DFT results

Cl4Hf in P2/c, +1.5% biaxial strain in (001), no Poisson relaxation by PBE0@PBE => calculated band gap 6.27 eV
C7Hf6Zr in R-3m by DFT (PBEsol) => ΔEf -1.06 eV/atom
AsIn3P2 in P3m1 by PET-OMAD-S (machine-learned potential) => V/N 26.3 Å³/atom
BiGe2S5Sb, isolated sheet, at the lattice parameters of InGe2SbS5 by DFT (PBE) (remark: doubtful) => IP 5.57 eV
PtS4Sn in P3m1 by PBE+D3(BJ) => unit-cell parameter a 3.606 Å, unit-cell parameter c 10.92 Å, crystal density 5.968 g/cm³, nearest-neighbor distance averaged over all atoms 2.482 Å, shortest S nearest-neighbour distance 2.398 Å, distance from S to its farthest first-shell neighbor 2.566 Å
BLiZn3 in P6/mmm, at 12 GPa by DFT (PBEsol) (remark: doubtful) => N(E) within ~0.2 eV of EF 0.220 states/eV per atom
HfO8TiV2 in Cm by MACE-MPA-0 (machine-learned potential) (remark: without LO-TO splitting) => highest phonon wavenumber at q = 0 (without LO–TO splitting) 833 cm^-1
Sr2ZrTiO6 in P4/mmm by DFT (LDA) (remark: doubtful: it includes the strain energy of another functional's geometry) => ΔEf -3.70 eV/atom